DFT results

HSE06 gives Al₂ZnSc₃ (P4/mmm) ((110)-plane biaxial strain: +3%) a lowest Γ-point phonon frequency excluding acoustic modes (imaginary reported as negative) of 113.0 1/cm.
r2SCAN+rVV10 predicts that In₄SnTe₇ (P3̄m1) has a lowest Γ-point phonon frequency excluding acoustic modes (imaginary reported as negative) of -43.17 1/cm.
r2SCAN gives Sr₄SeS₂Te (Pmmm) a lowest Γ-point phonon frequency excluding acoustic modes (imaginary reported as negative) of 56.59 1/cm.
rVV10 predicts that Sn₃TiSe₈ (P2/m) (uniaxial [100] strain of +3.6%, laterally clamped) has a lowest Γ-point phonon frequency excluding acoustic modes (imaginary reported as negative) of -78.55 1/cm.
Stillinger-Weber (force field) predicts that ZnCd₅SSe₅ (R3) ((0001)-plane biaxial strain: -1%) has a lowest Γ-point phonon frequency excluding acoustic modes (imaginary reported as negative) of 78.44 1/cm.
MACE-MPA-0 (machine-learned potential) gives AuNi₂La₃ (P4/mmm) (at the lattice parameters of Y₃Ni₂Au) a lowest Γ-point phonon frequency excluding acoustic modes (imaginary reported as negative) of 27.21 1/cm.
N12 gives HgCd₃S₂Te₂ (P3m1) a lowest Γ-point phonon frequency excluding acoustic modes (imaginary reported as negative) of 20.68 1/cm.
r2SCAN predicts that Ga₃Sc₂La (P4/mmm) ((001)-plane biaxial strain: -1.6%) has a lowest Γ-point phonon frequency excluding acoustic modes (imaginary reported as negative) of 78.52 1/cm.